## Cu2CdSiS4 (#31), copper-site rhodium (RhCu), 1 in 8
DFT-r2SCAN results
substitutional energy: 1.58 eV

## BaFe2Al9 (#191), neutral interstitial boron (B_i), 24-atom cell, from the pure elements
DFT (LDA) results
remark: doubtful: it includes the strain energy of another functional's geometry
E_form: 0.85 eV

## wurtzite-stannite Cu2CdSiSe4, cadmium-site ruthenium (RuCd), 1 in 4
DFT-PBEsol results
substitutional energy: 2.90 eV

## Pd6AgSb (#123)
DFT-r2SCAN results
unit cell dimension a: 5.601 Å
c-axis lattice parameter: 4.032 Å

## Cu2Sb2S5 (#12), freestanding sheet, 2 layers
rVV10 results
cleavage energy: 0.40 J/m²

## LaAu4(001) (#139), 9.7 Å film
optB86b-vdW results
vacuum work function: 4.08 eV

## Rb2CrCl4 (rubidium tetrachlorochromate(II)) (#139)
r2SCAN-L results
DOS near E_F (about ±0.2 eV): 0.131 states/eV per atom
spin polarization near E_F: 100 %
largest local spin magnetic moment μ_spin: 3.726 μ_B
measured: ordered moment = 3.8 μB (K2NiF4 type, for Cr, 4.3 K, neutron scattering)

## V3Mo(110) (#225), 4.2 Å film
HISS results
vacuum work function: 4.62 eV

## Ga3Al2B3P8 (#16)
HISS+SOC results
calculated max. energy gap near E_F: 1.907 eV
calculated energy gap between occupied and unoccupied states: 1.907 eV

## In2Sb4O8BrCl (#139)
SevenNet-l3i5 (machine-learned potential) results
enthalpy of formation: -1.32 eV atom⁻¹

## YNiIn (P31m), Hf substituting for Y, 1 in 9
r2SCAN+SOC results
remark: doubtful: it includes the strain energy of another functional's geometry
substitutional energy: 0.44 eV

## LaZn2Al2 (#139), aluminum-site mercury (HgAl), 1 in 10
DFT (LDA) results
DOS near E_F (about ±0.4 eV): 0.370 states/eV per atom